Calculated properties

Q: What does r2SCAN+rVV10 shifted to the HSE06 gap give for Ba2PtUS6 (I4/m, tetragonal)?
A: The refractive index at 589 nm (across c) is 3.85 and the refractive index at 589 nm (along c) is 3.31.

Q: What does r2SCAN shifted to the HSE06 gap give for Sr2CdNpO6 (P21/c)?
A: The refractive index at 589 nm (at 14° from c) is 2.07, the refractive index at 589 nm (along b) is 2.08 and the refractive index at 589 nm (at 21° from a) is 2.09.

Task: estimate the r2SCAN shifted to the HSE06 gap result for K2EuSi4O10F (P21/m).
Answer: refractive index at 589 nm (along b) 1.49, refractive index at 589 nm (at 54° from c) 1.51 and refractive index at 589 nm (at 31° from a) 1.52

Q: What does r2SCAN+rVV10 shifted to the HSE06 gap give for KLiPtBr6 (P312, trigonal)?
A: The refractive index at 589 nm (across c) is 2.25 and the refractive index at 589 nm (along c) is 2.13.

Q: What does r2SCAN+rVV10 shifted to the HSE06 gap give for Na2CaPbBr6 (R3, rhombohedral)?
A: The refractive index at 589 nm (across c) is 1.94 and the refractive index at 589 nm (along c) is 1.92.

Q: What does r2SCAN+rVV10 shifted to the HSE06 gap give for RbSrNbS4 (P2_1/m, monoclinic)?
A: The refractive index at 589 nm (nearly perpendicular to the ab plane) is 2.28, the refractive index at 589 nm (along b) is 2.34 and the refractive index at 589 nm (at 3° from a) is 2.37.

Task: estimate the r2SCAN shifted to the HSE06 gap + SOC result for NaLi2I2Br (Cmc2_1, orthorhombic).
Answer: refractive index at 589 nm (along a) 1.75, refractive index at 589 nm (along b) 1.76 and refractive index at 589 nm (along c) 1.76

Q: What does r2SCAN+U shifted to the HSE06 gap give for spinel LiCrGeO4 (Imma, orthorhombic)?
A: The refractive index at 589 nm (along a) is 1.92, the refractive index at 589 nm (along b) is 1.96 and the refractive index at 589 nm (along c) is 1.94.

Q: What does r2SCAN+U shifted to the HSE06 gap give for Fe4O3F5 (Cmcm, orthorhombic)?
A: The refractive index at 589 nm (along a) is 1.79, the refractive index at 589 nm (along b) is 2.25 and the refractive index at 589 nm (along c) is 1.92.

Task: estimate the r2SCAN+rVV10 shifted to the HSE06 gap result for HoIBr2 (C2/m, monoclinic).
Answer: refractive index at 589 nm (at 27° from c) 1.96, refractive index at 589 nm (at 44° from a) 2.02 and refractive index at 589 nm (along b) 2.04

Q: What does r2SCAN shifted to the HSE06 gap + SOC give for SrYbI4 (P2/m, monoclinic)?
A: The refractive index at 589 nm (perpendicular to the bc plane) is 1.88, the refractive index at 589 nm (along c) is 1.99 and the refractive index at 589 nm (along b) is 1.99.

Q: What does r2SCAN shifted to the HSE06 gap + SOC give for NaLiPb2Cl6 (R3, rhombohedral)?
A: The refractive index at 589 nm (across c) is 2.04 and the refractive index at 589 nm (along c) is 2.00.

Q: What does r2SCAN shifted to the HSE06 gap give for Li2Pb3HfS6 (C2/m, monoclinic)?
A: The refractive index at 589 nm (along a) is 3.08, the refractive index at 589 nm (along b) is 3.09 and the refractive index at 589 nm (perpendicular to the ab plane) is 3.43.

Task: estimate the r2SCAN shifted to the HSE06 gap result for TlAlTiO4 (Imm2, orthorhombic).
Answer: refractive index at 589 nm (along a) 1.88, refractive index at 589 nm (along b) 1.92 and refractive index at 589 nm (along c) 1.93

Task: estimate the r2SCAN shifted to the HSE06 gap result for Ca10AlTi8NbSi10O50 (P-1, triclinic).
Answer: refractive index at 589 nm (at 26° from a) 1.90, refractive index at 589 nm (at 21° from c) 1.92 and refractive index at 589 nm (at 3° from b) 2.07

Task: estimate the r2SCAN shifted to the HSE06 gap result for Rb3TcH8 (I-42m, tetragonal).
Answer: refractive index at 589 nm (across c) 1.83 and refractive index at 589 nm (along c) 1.80

Q: What does r2SCAN+U shifted to the HSE06 gap give for BeNiPdO4 (Imma, orthorhombic)?
A: The refractive index at 589 nm (along a) is 2.81, the refractive index at 589 nm (along b) is 2.75 and the refractive index at 589 nm (along c) is 2.88.

Task: estimate the r2SCAN+rVV10 shifted to the HSE06 gap result for C16H19ClFN (P-1).
Answer: refractive index at 589 nm (at 41° from b) 1.60, refractive index at 589 nm (at 11° from c) 1.80 and refractive index at 589 nm (at 22° from a) 1.82

Task: estimate the r2SCAN+U+rVV10 shifted to the HSE06 gap result for Mn5SnBr12 (C2/m, monoclinic).
Answer: refractive index at 589 nm (perpendicular to the ab plane) 2.05, refractive index at 589 nm (along b) 2.13 and refractive index at 589 nm (along a) 2.13

Q: What does r2SCAN shifted to the HSE06 gap give for Ba10LaBi9O30 (P-1)?
A: The refractive index at 589 nm (at 33° from b) is 2.42, the refractive index at 589 nm (at 30° from c) is 2.48 and the refractive index at 589 nm (at 5° from a) is 2.94.

Q: What does r2SCAN shifted to the HSE06 gap give for LiAuCl4 (C2/c, monoclinic)?
A: The refractive index at 589 nm (nearly perpendicular to the ab plane) is 2.03, the refractive index at 589 nm (along b) is 2.08 and the refractive index at 589 nm (at 3° from a) is 2.17.

Q: What does r2SCAN shifted to the HSE06 gap give for Na6OsO6 (R-3, rhombohedral)?
A: The refractive index at 589 nm (across c) is 1.22 and the refractive index at 589 nm (along c) is 1.88.

Task: estimate the r2SCAN shifted to the HSE06 gap result for KLu(SeO4)2 (R-3).
Answer: refractive index at 589 nm (across c) 1.70 and refractive index at 589 nm (along c) 1.72

Task: estimate the r2SCAN+rVV10 shifted to the HSE06 gap result for C10H6Cl2N2S2 (P-1, triclinic).
Answer: refractive index at 589 nm (at 16° from b) 1.73, refractive index at 589 nm (nearly perpendicular to the bc plane) 2.05 and refractive index at 589 nm (at 11° from c) 2.43

Q: What does r2SCAN+U shifted to the HSE06 gap give for VP2O7 (P2_1, monoclinic)?
A: The refractive index at 589 nm (at 41° from c) is 1.80, the refractive index at 589 nm (along b) is 1.90 and the refractive index at 589 nm (at 25° from a) is 1.93.

Q: What does r2SCAN+rVV10 shifted to the HSE06 gap give for RbCdScSe3 (P2_1/m, monoclinic)?
A: The refractive index at 589 nm (at 31° from a) is 2.40, the refractive index at 589 nm (along b) is 2.62 and the refractive index at 589 nm (at 50° from c) is 2.70.

Q: What does r2SCAN shifted to the HSE06 gap give for PbSeO4 (I4_1/a, tetragonal)?
A: The refractive index at 589 nm (across c) is 2.07 and the refractive index at 589 nm (along c) is 2.05.
Measurements on PbSeO4 (orthorhombic) find a refractive index of 1.98 (at 589 nm, greatest principal value).

Task: estimate the r2SCAN+U shifted to the HSE06 gap result for Ba2FeInO5 (Imma).
Answer: refractive index at 589 nm (along a) 2.06, refractive index at 589 nm (along b) 2.09 and refractive index at 589 nm (along c) 2.07

Task: estimate the r2SCAN+rVV10 shifted to the HSE06 gap result for C13H11N (Pc).
Answer: refractive index at 589 nm (along b) 1.67, refractive index at 589 nm (at 34° from a) 1.86 and refractive index at 589 nm (at 30° from c) 2.57

Q: What does r2SCAN+rVV10 shifted to the HSE06 gap give for C24H26Cl2N4O12 (P2/c, monoclinic)?
A: The refractive index at 589 nm (at 22° from c) is 1.65, the refractive index at 589 nm (along b) is 1.83 and the refractive index at 589 nm (at 45° from a) is 1.96.

Q: What does r2SCAN shifted to the HSE06 gap give for CsOsC3O3Cl3 (P2_1/c, monoclinic)?
A: The refractive index at 589 nm (at 15° from a) is 1.78, the refractive index at 589 nm (along b) is 1.79 and the refractive index at 589 nm (at 15° from c) is 1.82.

Task: estimate the r2SCAN shifted to the HSE06 gap result for PdTiO4 (I4_1md, tetragonal).
Answer: refractive index at 589 nm (across c) 3.05 and refractive index at 589 nm (along c) 3.24